Simulation summary

According to r2SCAN meta-GGA, Pd4Cu3Sn (#123) has an unscreened free-carrier plasma energy ħω_p of 5.49 eV, a smallest principal value of unscreened ħω_p of 5.28 eV, a localized surface plasmon resonance quality factor −ε1/ε2 at 633 nm of 0.59, a solar absorptivity of the opaque material of 35 %, a luminous transmittance of a 10 nm thick film of 31 % and a width of the energy range where the principal components of Re ε differ in sign of 0.00 eV.